Computed values

Within r²SCAN+D4, a Nb₃S₂(001) slab (I4/mmm) is found to have a WF of 4.1 eV.
When CoNi (fcc, Fm-3m) is measured, the shear modulus is 69.6 GPa and the Young's modulus is 183.4 GPa (tensile test). Within r²SCAN, CoNi (R3̄m) is found to have a modulus of rigidity of 100 GPa and a Young's modulus of elasticity of 261 GPa.
Within r²SCAN, Er4Ir7Ge6 (Im-3m) is found to have a bulk modulus K of 179 GPa.
(H₃O)PbFe₅(HSO₄)₆(SO₄)₆ (P1) was studied in r²SCAN+U+rVV10, where its E_form equals -1.5 eV/atom.
Within r²SCAN, a NaLiCa₂Lu₂Si₂O₈F₄(010) slab (Fdd2) is found to have a surface energy γ of 1.5 J/m^2.
Within r²SCAN+rVV10, InHf₂GeTe₂ (P6₃/mmc) is found to have an E_form of -0.7 eV/atom.
a LiTiPd₂(110) slab (Fm3̄m) was studied in r²SCAN, where its surface energy γ equals 1.4 J/m^2.
Within r²SCAN+rVV10, Ba₂TiO₄ (barium orthotitanate) (I4/mmm) is found to have a bulk modulus K of 120 GPa.
a Ra₂PdHO₂(001) slab (Immm) was studied in r²SCAN+rVV10, where its surface energy γ equals 0.7 J/m^2.
LiBaAl₃N₄ (I4₁/a) was studied in HSE, where its calculated minimum direct energy gap equals 3.83 eV.
a Bi₁₀Cu₁₁Sb₂S₂₃(001) slab (Pm) was studied in the study of adsorption in HSE06 (starting from r²SCAN's structures), where its ΔE_S* (HSE06) equals -0.29 eV.
Within GGA-PBEsol, a Sc₃C₂(103) slab (Fddd) is found to have a WF of 3.4 eV.